Computed values

KLiZrTe3 (space group P21/m) by r²SCAN+rVV10 shifted to the HSE06 gap => refractive index in the long-wavelength limit 2.95, clamped-ion dielectric permittivity ε(∞) 8.70, refractive index n (λ = 589 nm) 3.54, optical birefringence (λ → ∞) 0.603, birefringence (λ = 589 nm) 0.903, E_onset (direct absorption, α = 1/μm) 1.10 eV